At the PBEsol at r2SCAN's lattice level, the phosphorus-hafnium pair (P(Si)–Hf(Si)) in alpha-quartz SiO2 (space group P3221, trigonal) (charge state +1, C1 symmetry) shows a mean P–O distance (defect P to 4 O neighbours) of 1.540 Å.
At the PBEsol at r2SCAN's lattice level, the phosphorus-aluminum pair (P(Si)–Al(Si)) in zircon-type HfSiO4 (defect charge 0, Cs point symmetry) shows a mean P–O distance (defect P to 4 O neighbours) of 1.549 Å.